Simulation summary

hexagonal LaTaSi₃ (space group P6₃/mmc), (101̄2)-oriented surface; r2SCAN; workfunction: 4.0 eV
monoclinic SnH₄ (space group C2/c), (1 0 1̄)-oriented surface; r2SCAN+rVV10; ionization energy: 7.5 eV
orthorhombic Sr₂Cu₃ (space group Cmcm); r2SCAN; ΔH_f: 0.0 eV atom⁻¹
AgAuAl2O4 (space group P-6m2); r2SCAN; r2SCAN high-frequency relative permittivity: 6.47
orthorhombic Lu₇Ni₂Te₂ (space group Imm2), (0 1 0)-oriented surface; r2SCAN; surface formation energy: 0.9 J/m²
MnPd5 (space group P-62m), (11-21) surface; r2SCAN; surface formation energy: 1.6 J/m²
spinel Mg₂GeO₄; G0W0@r2SCAN, before the exciton; one-shot GW bandgap before subtracting the exciton binding energy: 6.53 eV
monoclinic In₃₁MoTe₁₆S₃₂ (space group Cm); r2SCAN+rVV10; density ρ: 4.54 g/cm^3; energy relative to the most stable decomposition products: 71 meV/atom; cohesive energy: 3.42 eV atom⁻¹
K3InSb2 (space group Ibam), interstitial H; the study of a defect (r2SCAN+rVV10, against HSE06's band edges); mid-gap defect formation energy in the most favourable chemical-potential limit: 1.29 eV
orthorhombic SrRh₂B₂ (space group Fddd); PBEsol; density ρ: 7.07 g/cm^3; energy relative to the most stable decomposition products: -11 meV/atom; density of states at the Fermi energy: 0.19 per eV per atom
triclinic AgPb₂₇Ti₂O₃₃ (space group P1); HSE06; computed band gap: 1.3 eV
monoclinic Ge₃₂O (space group C2), without spin polarization; r2SCAN; computed band gap: 0.2 eV